DFT (PBEsol) gives the neutral point defect V_Se (next to 3 In and 1 Sn) in SnGeIn4Se8 (No. 160) (calculated in a cell of 28 atoms) a density of states within about 0.4 eV of the Fermi level of 0.158 states/eV per atom.
DFT-LDA predicts that a 2D sheet of zirconium titanium tin sulfide (ZrTi2Sn2S10) has an electron affinity of 5.95 eV.
rVV10 predicts that the point defect Se_S (next to 1 Mo and 2 Re) in niobium molybdenum rhenium sulfide (NbMo2ReS8) (No. 25) (site fraction 1/16) (remark: doubtful: the cell isn't fully relaxed) has a density of states within about 0.4 eV of the Fermi level of 0.421 states/eV per atom.
DFT (PBEsol) predicts that intermetallic Ir7Ga (No. 225) has a Poisson's ratio (Hill average) of 0.269.
r²SCAN+D3(BJ)-ATM gives the (11-20) surface plane of hafnium gallium nitride (Hf2GaN) (No. 160) (4.8 Å thick layer) a density of states within about 0.2 eV of the Fermi level of 0.598 states/eV per atom.
HSE06 hybrid DFT gives the point defect Ti_Nb in intermetallic NbRuCu (No. 107) (site fraction 1/9) a density of states within about 0.4 eV of the Fermi level of 0.161 states/eV per atom.
rMS-RPBEl gives the (110) surface plane of gold tin antimonide (AuSn4Sb3) (No. 31) (12.0 Å thick layer) (remark: doubtful: it includes the strain energy of another functional's geometry) a surface energy of 0.31 J/m².
HSE06 hybrid DFT predicts that Zn6Hg2S6TeSe (No. 44) has a mean electron mass of 0.15 electron masses.
r2SCAN meta-GGA predicts that Mg7HgS2Te6 (No. 6) has a mean electron mass of 0.20 electron masses.
Hartree-Fock predicts that the neutral point defect C_B in RbBC4N4 (No. 88) (calculated in a cell of 40 atoms) has a net spin moment of the cell of 1 μB and a largest spin moment on one atom of 0.107 μB.
r2SCAN meta-GGA predicts that TiSbSe (No. 71) has a lattice constant a of 3.636 Å, a lattice constant b of 5.594 Å, a lattice constant c of 12.50 Å, a density of 6.493 g/cm³, a mean distance to the nearest neighbour of 2.646 Å and a mean distance from Se to its 4 nearest neighbours of 2.768 Å.
DFT (PBEsol) predicts that InGaBi2 (C2/m) has a shortest distance between two atoms of 2.780 Å.